Calculated properties

r2SCAN+U gives orthorhombic CaNiFeO(PO₄)₂ [No. 62] (remark: the magnetic order is undecided) a net magnetic moment of 0.29 μB per atom.
r²SCAN gives monoclinic CoPt [No. 12] a shear modulus of 90 GPa and a Young's modulus of 239 GPa. As measured, CoPt (phase not stated) has a Young's modulus of 196.13 GPa (tempered after quenching, partly ordered).